{"compound": "Y4Al5Zn", "space_group": "Amm2", "system": "+1% uniaxial strain along [100]", "method": "r2SCAN meta-GGA", "largest Al–ligand distance in the first coordination shell [Å]": 2.669, "average Poisson strain [%]": -0.318}